First-principles data

Crystal & Symmetry & System & Theory & Remark & Energy of substitution [eV] \\
\hline
AuSrP & P6_3/mmc & lead substitutional on gold, 1 out of 8 & PET-OMat-S (machine-learned potential) & - & 1.89 \\
Ir4La2GeAs3 & P-4m2 & tin substitutional on germanium, 1 out of 4 & vdW-DF-C09 & doubtful: it includes the strain energy of another functional's geometry & 0.97 \\
PdCoY2C & P4/mmm & zinc substitutional on palladium, 1 out of 6 & DFT (PBEsol) & - & 0.75 \\
Cs3As2Cl9 & P-3m1 & barium substitutional on cesium (site 2 of 2), 1 out of 6 & r2SCAN meta-GGA & - & -0.96 \\
rock-salt PbSe & Fm-3m & Be substituting for Pb, 1 in 16 & DFT-LDA & doubtful: it includes the strain energy of another functional's geometry & 0.61 \\
Pd14VMg & P4/mmm & silver substitutional on palladium (site 1 of 5), 1 out of 28 & MS0 & doubtful: it includes the strain energy of another functional's geometry & 0.16 \\
In3Pd2 & P-3m1 & niobium substitutional on palladium, 1 out of 12 & WC & doubtful: it includes the strain energy of another functional's geometry & 2.32 \\
GaCa5Ge2 & I4/mcm & silicon substitutional on germanium, 1 out of 8 & optPBE-vdW & doubtful: it includes the strain energy of another functional's geometry & 0.36 \\
Al4InP2As3 & I-4m2 & cadmium substitutional on indium, 1 out of 5 & r2SCAN meta-GGA & - & 1.10 \\
BaMn2Ge2 & I4/mmm & Cs substituting for Ba, 1 in 5 & AM05 & doubtful: it includes the strain energy of another functional's geometry & 2.17 \\
BiMg2Li2As & P-4m2 & copper substitutional on magnesium, 1 out of 8 & DFT (PBEsol) & - & 1.58 \\
CaWO4 & I41/amd & Ta substituting for W, 1 in 6 & r2SCAN meta-GGA & doubtful: two programs disagree under PBEsol & 1.20 \\